First-principles data

r²SCAN run on tetragonal Cu2MgSnTe4 [I-42m, tetragonal], temperature: 300, carriers: electrons, doping: 19 finished: ratio of the maximum n-type power factor along the best axis to the worst-axis power factor at the same carrier concentration (AMSET, 300 K) = 1.5, ZT at optimal n-type doping (T = 300 K, assumed κL) = 0.38, electron DP constant = 3.4 eV, ε_inf specified in the AMSET settings = 12.0, static dielectric constant used in AMSET = 13.8
r²SCAN run on β-lutetium borate, temperature: 300, carriers: electrons, doping: 19 finished: ratio of the maximum n-type power factor along the best axis to the worst-axis power factor at the same carrier concentration (AMSET, 300 K) = 1.0, ZT at optimal n-type doping (T = 300 K, assumed κL) = 0.08, electron DP constant = 5.1 eV, ε_inf specified in the AMSET settings = 3.3, static dielectric constant used in AMSET = 11.8, effective polar phonon energy = 49 meV
r²SCAN run on calcite-type scandium borate [R-3c, rhombohedral], temperature: 300, carriers: electrons, doping: 19 finished: ratio of the maximum n-type power factor along the best axis to the worst-axis power factor at the same carrier concentration (AMSET, 300 K) = 1.0, ZT at optimal n-type doping (T = 300 K, assumed κL) = 0.40, electron DP constant = 3.4 eV, ε_inf specified in the AMSET settings = 3.6, static dielectric constant used in AMSET = 13.1, effective polar phonon energy = 69 meV
r²SCAN run on CuAu-ordered GaAlN2, temperature: 300, carriers: electrons, doping: 19 finished: ratio of the maximum n-type power factor along the best axis to the worst-axis power factor at the same carrier concentration (AMSET, 300 K) = 1.3, ZT at optimal n-type doping (T = 300 K, assumed κL) = 0.20, electron DP constant = 5.9 eV, ε_inf specified in the AMSET settings = 4.8, static dielectric constant used in AMSET = 8.9, effective polar phonon energy = 97 meV